DFT results

We ran r²SCAN on orthorhombic Tc6Co5Ga [Pmma, orthorhombic] and found that its theoretical band-gap energy is 0.00 eV.